DFT results

Task: estimate the DFT-PBEsol result for ordered Hf$_{0.5}$Zr$_{0.5}$N(11$\bar{2}$0) surface (space group #187) (d$_{slab}$ = 6.3 Å).
Answer: density of states within about 0.2 eV of the Fermi level 0.592 states/eV per atom

Task: estimate the DFT-r2SCAN result for the (11$\bar{2}$0) facet of AgIn intermetallic (space group #187) (d$_{slab}$ = 4.9 Å).
Answer: density of states within about 0.2 eV of the Fermi level 0.554 states/eV per atom

Q: What does DFT-PBE give for the (0001) facet of Fe$_3$Sn intermetallic (space group #194) (d$_{slab}$ = 6.4 Å)?
A: The density of states within about 0.2 eV of the Fermi level is 0.616 states/eV per atom, the spin polarisation near the Fermi level is -17.15 % and the largest spin moment on one atom is 2.326 μB.

Q: What does r2SCAN+rVV10 give for ordered W$_{0.5}$Mo$_{0.5}$N(11$\bar{2}$0) surface (space group #187) (d$_{slab}$ = 8.5 Å)?
A: The density of states within about 0.2 eV of the Fermi level is 0.437 states/eV per atom.